Compound; Functional; Relative total energy (C2/c phase taken as zero) [meV/atom]
alpha-quartz silica; DFT-PBE; 6.28